r²SCAN+rVV10 run on w-GaN:Er with Er at 16.7% of cation sites, σ = 0, single SQS configuration, Ga40Er8N48 finished: average Bader charge of Ga = 1.64 e, average Bader charge of Er = 1.93 e, average Bader charge of N = -1.69 e
r²SCAN+rVV10 run on α-In2Se3 vdW bilayer stacked AbBcA BaCcB with fourfold coordination in the two outer cation planes, stacking listed bottom to top, anions in uppercase, under an out-of-plane electric field D/ε0, positive pointing up, fixed atomic positions (remark: not checked against measurements) finished: electronic polarizability per area α_⊥/ε_0 (from the slope of the potential step versus applied field) = 16.93 Å
r²SCAN (VASP) run on SiC [P63mc], tellurium occupying the silicon site at a single Shockley fault with (3,1) stacking on the (0001) plane, polytype 4H, Zhdanov numbers along the outward normal of the Si face, net charge 0 finished: Bader charge of Te at the site nearest the fault plane = 1.2 e, distance from Te on the site closest to the fault plane to its nearest C neighbor = 2.082 Å, Te off-site displacement (site nearest the fault plane) = 0.34 Å, Bader charge on Te in the bulk-like region far from the fault = 1.2 e, smallest tellurium–carbon separation well away from the fault = 2.113 Å, Te off-site displacement (far from the fault plane) = 0.35 Å
transition-state theory on r²SCAN+rVV10 run on clean ruthenium (0001) surface, (1-ethyl-1,4-cyclohexadiene)(ethylbenzene)ruthenium adsorbed on a full inhibitor layer of butylphosphonic acid (bound by BuPO3H2 → PC4H10O3* + ½ H2; 5.7 per nm²), at a gas pressure of 10 Pa, in a 1.57 nm² simulation cell (remark: not checked against measurements; crowded by its periodic images; the reference layer relaxed to a lower form; with estimated vibrations) finished: log10 of the fractional coverage of physisorbed or chemisorbed intact molecules in equilibrium with the gas at 250 °C, not counting reactions = -8.9
r²SCAN+rVV10 run on adsorbate-free W(110), surface W atom (bonded to H and 10 W; level with the adsorbate-free surface's top heavy atom; one of 2 alike) beside reacted PH3 (split into HP (on W) and 2 × H (on W)), adsorbed at a surface density of 0.88 × 10¹⁴ per cm² (remark: other products may be lower) finished: W-H bond distance = 1.90 Å, shortest W–W bond = 2.68 Å, longest W–W bond = 3.16 Å
r²SCAN+rVV10 run on B2H6 adsorbed on Si(100)-(2×1), with one Cl on each dimer atom, coverage 0.85 per nm², intact finished: closest nonbonded contact between adsorbate B and surface Cl = 3.39 Å, largest B-H bond length change upon adsorption = 0.002 Å
one-shot HSE06 on r²SCAN+rVV10 orbitals and geometries run on unsupported 5-cation-layer HfO2 (111) slab cleaved from the monoclinic P21/c phase, uncovered surfaces, 2×1 periodic cell (remark: this method missed its lab check; the k-mesh can miss a band edge) finished: ionization energy from the bulk VBM averaged over both surfaces = 8.10 eV
HSE06 run on MoCoB [Pnma], r2SCAN structure, axes b < a < c finished: mean Fermi velocity v_F = 3.89 ×10⁵ m/s
CCSD(T)//ωB97X-D3(BJ) run on the gas-phase ion-pair formation e⁻ + GaMe3(OH2) → GaMe3⁻ + H2O⁺ + e⁻ (remark: not checked against measurements) finished: thermodynamic threshold (T = 0 K) = 13.04 eV
HSE06+rVV10 on r²SCAN+rVV10 geometries run on single Co atom on freestanding monolayer 1H-WS2 with one W and its six coordinating S atoms removed (remark: the same calculation in r2SCAN+rVV10 missed its lab check; the empty opening is metastable) finished: binding energy at the global-minimum site with respect to the free atom, positive if bound = 5.33 eV, energy at the most stable site relative to an adatom on the pristine sheet = -4.19 eV
optB88-vdW//rev-vdW-DF2 run on BH2N(C(CH3)(NCH3))(CH3)* → Me-amd* + BH2* on the Rh(111) surface, Me-amd: N,N'-dimethylacetamidinate (remark: not checked against measurements) finished: ΔE_rxn (species adsorbed separately) = 0.33 eV
r²SCAN with HSE06 band edges run on ScAl7N8 [Cm], chromium interstitial defect (Cr(i)), alloy with an ordered atomic arrangement (remark: a lower state may be missing; less sure for a partly filled d or f shell; a charge may not be stable; an unsure finite-size correction; the carriers may be the host's own; the host's gap may be too narrow) finished: E(4+/3+) - E_VBM = 0.09 eV, E_CBM - E(4+/3+) = 5.25 eV
transition-state theory on rev-vdW-DF2//r²SCAN+rVV10 run on amorphous SiO2 with 4.1 OH/nm², reaction O-H* + Ru(EtCp)(dmpd) → O-Ru(EtCp)* + Hdmpd (Ru(EtCp)(dmpd) = (2,4-dimethylpentadienyl)(ethylcyclopentadienyl)ruthenium) at a full inhibitor layer of butylphosphonic acid (bound by BuPO3H2 + OH* → PC4H10O3* + H2O; 3.4 per nm²), less one molecule per cell,, at a gas pressure of 10 Pa, in a 1.45 nm² simulation cell (remark: not checked against measurements; an unconfirmed saddle; one patch of a glass that a learned potential made; the slab has a lower form; with estimated vibrations) finished: lg(r_net / s⁻¹) per site, competing pathways excluded, T = 150 °C = -13.4, lg(r_net / s⁻¹) per site, competing pathways excluded, T = 250 °C = -11.1, lg(r_net / s⁻¹) per site, competing pathways excluded, T = 350 °C = -9.6
PBEsol run on Ta adatom on the Si-terminated (211) surface of CuAl2-type Ta2Si, bulk-truncated surface (remark: not checked against measurements; its lowest form is Ta on Si's site plus Si adatom; another, rearranged cut of this plane is lower; this ideal face wouldn't be stable in equilibrium) finished: effective formation energy (stoichiometric bulk reference, 300 °C) = 1.01 eV
ωB97M(2) with measured sublimation enthalpies and rev-vdW-DF2's formation energy of the solid run on reaction Rh(acac)3(g) + 5 AlH(CH3)2(g) → RhAl(s) + 4 AlH2(CH3)(g) + 3 CH2CCHCCH(g) + 3 HCHO(g) + 3 CO(g) + 9 H2(g), acac: acetylacetonate (remark: the same calculation in ωB97M-V missed its lab check) finished: enthalpy of reaction at 298 K = 19.17 eV
r²SCAN+rVV10 run on tetragonal P42/nmc Hf0.5Zr0.5O2 with Ca substituting 3.12% of the cation sites and charge-compensating vacancies on 1.56% of the O sites, polar-phase (111) in-plane lattice, ε_∥ = -2%, this phase in its lowest-energy epitaxial orientation, single quasirandom Zr16Hf15CaO63 supercell (remark: the tetragonal cell is distorted, and is tetragonal only on average) finished: density ρ = 8.105 g/cm^3, effective polar phonon frequency = 273 1/cm